Simulation summary

r2SCAN+rVV10 predicts that a ferroelectric Pca2_1 Hf<sub>0.5</sub>Zr<sub>0.5</sub>O<sub>2</sub>(001) film sandwiched between Ti-terminated TiN(111) electrodes under short-circuit conditions (cation-ordered alloy, 8 cation planes thick, rocksalt TiN coherently strained to the film, sharp interfaces, no domain walls, P with respect to cubic fluorite, oxygen excess of 1/6 per outermost cation at the upper interface, P toward that interface) (remark: the same calculation in HSE06 missed its lab check; sensitive to spin) has a Φ<sub>n</sub> (P pointing toward the interface) of 0.73 eV.